Al(111)/1L BiOI was studied in r2SCAN+rVV10, where its Wad (unrelaxed) equals 0.295 J/m², its interfacial spacing equals 3.583 Å, its contact work function equals 4.124 eV and its change in vacuum level upon adsorption of the 2D material equals 0.262 eV.
monolayer GaTe on Ru(0001) was studied in r2SCAN+rVV10, where its Wad (unrelaxed) equals 1.395 J/m², its interfacial spacing equals 2.454 Å, its contact work function equals 5.139 eV and its change in vacuum level upon adsorption of the 2D material equals -0.855 eV.
Within r2SCAN+rVV10, ZrC(100)/1L WSSe (S side down) is found to have a Wad (unrelaxed) of 0.557 J/m², an interfacial spacing of 3.043 Å, a contact work function of 4.019 eV and a change in vacuum level upon adsorption of the 2D material of -0.487 eV.
Within r2SCAN+rVV10, Pt(110)/1L PdS2 (remark: the sheet didn't stay whole) is found to have a Wad (unrelaxed) of 2.073 J/m², an interfacial spacing of 2.038 Å, a contact work function of 5.377 eV and a change in vacuum level upon adsorption of the 2D material of -0.412 eV.
Ti(10-11)/1L SnS2 was studied in r2SCAN+rVV10 (remark: the sheet didn't stay whole), where its Wad (unrelaxed) equals 9.514 J/m², its interfacial spacing equals 0.988 Å, its contact work function equals 4.126 eV and its change in vacuum level upon adsorption of the 2D material equals 1.397 eV.
Co(10-10)/1L MoS2 was studied in r2SCAN+rVV10, where its Wad (unrelaxed) equals 1.384 J/m², its interfacial spacing equals 1.944 Å, its contact work function equals 4.817 eV and its change in vacuum level upon adsorption of the 2D material equals 0.057 eV.
Within r2SCAN+rVV10, Nb(110)/1L WS2 is found to have a Wad (unrelaxed) of 1.887 J/m², an interfacial spacing of 2.043 Å, a contact work function of 4.684 eV and a change in vacuum level upon adsorption of the 2D material of -0.149 eV.
Within r2SCAN+rVV10, monolayer HfS2 on TiC(100) is found to have a Wad (unrelaxed) of 0.548 J/m², an interfacial spacing of 2.849 Å, a contact work function of 4.658 eV and a change in vacuum level upon adsorption of the 2D material of 0.432 eV.
monolayer MoS2 on TiSe2 was studied in r2SCAN+rVV10, where its Wad (unrelaxed) equals 0.280 J/m², its interfacial spacing equals 3.376 Å, its contact work function equals 5.524 eV and its change in vacuum level upon adsorption of the 2D material equals -0.070 eV.
Within r2SCAN+rVV10, monolayer Sb2Te3 on ZrSiS is found to have a Wad (unrelaxed) of 0.334 J/m², an interfacial spacing of 3.072 Å, a contact work function of 4.827 eV and a change in vacuum level upon adsorption of the 2D material of -0.201 eV.
Within r2SCAN+rVV10, Ca2N/1L SnS2 (remark: the sheet didn't stay whole) is found to have a Wad (unrelaxed) of 2.770 J/m², an interfacial spacing of 2.197 Å, a contact work function of 3.602 eV and a change in vacuum level upon adsorption of the 2D material of 1.447 eV.
Co(10-10)/1L GaS was studied in r2SCAN+rVV10, where its Wad (unrelaxed) equals 0.839 J/m², its interfacial spacing equals 2.089 Å, its contact work function equals 4.834 eV and its change in vacuum level upon adsorption of the 2D material equals -0.624 eV.